Q: What does rSCAN give for NbSiSe (space group P4/nmm, tetragonal)?
A: The N(E) within ~0.2 eV of EF is 0.397 states/eV per atom.

Task: estimate the r2SCAN result for La4Rh4InPb (space group C2/m, monoclinic).
Answer: mean bond length between the Pb site and its 4 nearest neighbours 2.834 Å

Q: What does r2SCAN give for Sr3Al2Cd4 (space group C2/m, monoclinic)?
A: The compression modulus is 37 GPa.

Task: estimate the EAM (force field) result for MoPt7 (space group P-6m2, hexagonal) (remark: without LO-TO splitting).
Answer: highest optical phonon frequency at Γ 185 cm^-1

Task: estimate the PBEsol result for K7AgO4 (space group Imm2, orthorhombic) (remark: doubtful).
Answer: hole effective mass mh* harmonically averaged over directions 3.982 m_e

Task: estimate the MACE-MPA-0 (machine-learned potential) result for Co2NiAg3 (space group P3m1, trigonal) (under biaxial strain of -1% in the (0001) plane).
Answer: energy difference ΔE with respect to the unstrained lattice 2.723 meV atom⁻¹ and average in-plane normal stress (+ tensile, − compressive) -3.064 GPa

Task: estimate the r2SCAN result for ordered Hf0.25Ti0.75C (space group Pmmm, orthorhombic).
Answer: average volume per atom 11.3 Å^3/atom

Q: What does MS-B86bl give for Ir6CdAl5 (space group Cmmm, orthorhombic) (remark: doubtful: it includes the strain energy of another functional's geometry)?
A: The E_form is -0.75 eV per atom.

Task: estimate the r2SCAN result for Pd4Ge (space group P4/nbm) (on the lattice of Au4Ge).
Answer: avg. NN distance rNN 2.564 Å and mean bond length between the Pd site and its 10 nearest neighbours 2.945 Å

Q: What does r2SCAN+D3(BJ) give for VPt3Se4Te4 (space group P3m1, trigonal) (FM state)?
A: The unit-cell parameter a is 3.831 Å, the lattice parameter c is 21.68 Å, the volumetric mass density is 8.811 g/cm³ and the avg. NN distance rNN is 2.608 Å.

Q: What does PET-OMat-S (machine-learned potential) give for Fe2Pt (space group P-3m1, trigonal) (external pressure of 20 GPa)?
A: The average volume per atom is 11.9 Å^3/atom.

Q: What does PBEsol give for Cs2PdHgBr6 (space group I4/mmm, tetragonal) (-3% [100] uniaxial strain)?
A: The energy difference ΔE with respect to the unstrained lattice is 1.583 meV atom⁻¹ and the stress along the uniaxial loading direction (positive for tension) is -0.529 GPa.

Q: What does r2SCAN give for AsSO (space group I4/mmm, tetragonal)?
A: The E_form is -0.36 eV per atom.

Q: What does r2SCAN give for MgCd2Zn3S6 (space group P3m1, trigonal) (under biaxial strain of +1% in the (11-20) plane)?
A: The calculated minimum direct band gap is 1.864 eV.

Task: estimate the PBEsol result for Zr2FeSi3 (space group P63/mmc).
Answer: compression modulus 178 GPa

Q: What does LDA give for NbWMo2 (space group Fm-3m, cubic) (using the NbWCr2 cell parameters) (remark: doubtful)?
A: The mean carrier speed at the Fermi energy is 7.329 10⁵ m/s.

Q: What does PET-OMat-S (machine-learned potential) give for Zr2VNi3 (space group R-3m)?
A: The average volume per atom is 14.6 Å^3/atom.

Q: What does r2SCAN give for SrYAuS3 (space group C2/m, monoclinic)?
A: The relative total energy (P21/m phase taken as zero) is 24.19 meV atom⁻¹.

Q: What does r2SCAN give for TaNb2N3 (space group R32, rhombohedral)?
A: The average volume per atom is 10.8 Å^3/atom.

Task: estimate the r2SCAN result for Cd2InSbO6 (space group R3).
Answer: calculated minimum direct band gap 1.382 eV

Q: What does r2SCAN give for Ir3CuAl6 (space group P3m1, trigonal) (using the Ni3CuAl6 cell parameters)?
A: The avg. NN distance rNN is 2.381 Å and the mean bond length between the Ir site and its 11 nearest neighbours is 2.561 Å.

Task: estimate the r2SCAN+D3(BJ)-ATM result for Pt3AgCu4 (space group Pmm2, orthorhombic).
Answer: average volume per atom 13.7 Å^3/atom

Q: What does MS0 give for indium monobismuthide (InBi) (space group P4/nmm, tetragonal) (under biaxial strain of -3.6% in the (100) plane) (remark: doubtful)?
A: The mean carrier speed at the Fermi energy is 6.908 10⁵ m/s and the energy difference ΔE with respect to the unstrained lattice is 14.29 meV atom⁻¹.

Task: estimate the GFN1-xTB (tight binding) result for Pb2Se3 (space group R-3c, rhombohedral) (under biaxial strain of -0.5% in the (0001) plane).
Answer: average volume per atom 27.4 Å^3/atom